Calculated properties

compound & space group & system & method & remark & result \\
\hline
BaPd$_2$Sb$_2$ (100) surface & No. 129 & 4.7 Å thick layer & HSE12s & - & DOS near E$_F$ (about ±0.2 eV) 0.369 states/eV per atom \\
Co$_5$Si (110) surface & No. 123 & 5.4 Å thick layer & hybrid DFT (HSE06) & doubtful: the cells may be in different spin or electronic states, so their differences needn't come from the stated change & DOS near E$_F$ (about ±0.2 eV) 0.220 states/eV per atom; electron spin polarization in an energy window around E$_F$ 20.38 %; maximum local spin moment 2.229 μ_B \\
Co$_4$Pd (10-11) surface & No. 164 & 8.8 Å thick layer & DFT (LDA) & - & DOS near E$_F$ (about ±0.2 eV) 1.100 states/eV per atom; electron spin polarization in an energy window around E$_F$ -70.03 %; maximum local spin moment 1.913 μ_B \\
La4YIn5 & P4/mmm & - & hybrid DFT (HSE06) & - & DOS near E$_F$ (about ±0.2 eV) 0.364 states/eV per atom \\
NiAu$_2$Sb$_6$ (11-20) surface & No. 162 & 10.2 Å thick layer & hybrid DFT (HSE06) & - & DOS near E$_F$ (about ±0.2 eV) 0.342 states/eV per atom \\
L12 TiAl$_3$ (111) surface & No. 221 & 11.4 Å thick layer & hybrid DFT (HSE06) & - & DOS near E$_F$ (about ±0.2 eV) 0.247 states/eV per atom \\
CaTiIr$_2$Ge (100) surface & No. 119 & 6.0 Å thick layer & r²SCAN+D3(BJ)+SOC & - & DOS near E$_F$ (about ±0.2 eV) 0.526 states/eV per atom \\
CoAu$_3$Al$_6$ (11-20) surface & No. 156 & 6.3 Å thick layer & DFT (PBEsol) & doubtful & DOS near E$_F$ (about ±0.2 eV) 0.464 states/eV per atom \\
RuB & Immm & (100) surface, 7.2 Å film & DFT (PBEsol) & - & DOS near E$_F$ (about ±0.2 eV) 0.619 states/eV per atom \\
ScTi$_2$N$_3$ & No. 71 & - & DFT (LDA) & - & DOS near E$_F$ (about ±0.2 eV) 0.354 states/eV per atom \\
Pt$_2$Ni$_5$ (100) surface & No. 12 & 7.9 Å thick layer & DFT (PBEsol) & - & DOS near E$_F$ (about ±0.2 eV) 1.583 states/eV per atom; electron spin polarization in an energy window around E$_F$ -68.03 %; maximum local spin moment 0.846 μ_B \\
ScCoGe (10-10) surface & No. 189 & 11.0 Å thick layer & hybrid DFT (HSE06) & - & DOS near E$_F$ (about ±0.2 eV) 0.450 states/eV per atom \\